compound & case & theory & remark & result \\
\hline
amorphous InGaZnO$_{4}$ surface at a coverage of 6.9 OH per nm² & O atom (in ClMoO2; bonded to Mo; accepting an H bond from O; one of 2 alike) of the adsorbed product of the step O-H* + MoO2Cl2 → O-MoO2Cl* + HCl, surface coverage 0.86 nm⁻² & r2SCAN ΔSCF on r2SCAN+rVV10 geometries & its lab check passed, but had no case like this; one small patch, and a learned potential made the glass; the surface is metastable, as it has a lower form; the product may have lower forms & O 1s initial-state shift vs. the substrate line 1.27 eV \\
initially clean Cu(111) after adsorption of 6.1 I atoms per nm² & lateral cell area of 0.66 nm² & r2SCAN+rVV10 & from a provisional projection & average back-bond ICOHP to Cu before surface modification (bonds that stay intact, surface Cu that receives 1 added I) -0.86 eV; back-bond strength as mean ICOHP after modification, intact Cu–Cu bonds of surface Cu bonded to 1 added I -0.84 eV \\
monoclinic (P21/c) ZrO2 with Sc on 6.25% of the cation sites and F on 3.12% of the anion sites & stress-free, one quasi-random Zr30Sc2O62F2 cell & r2SCAN+rVV10 & - & ECN of F 2.9; mean bond distance of F to its bonded neighbours 2.191 Å \\
Ag⁻ formation via the gas-phase ion-pair process Ag(PH$_{3}$) + e → Ag⁻ + PH$_{3}$⁺ + e & - & B2GP-PLYP-D3(BJ)//ωB97X-D3(BJ) & not checked against measurements & thermochemical onset at 0 K 8.75 eV \\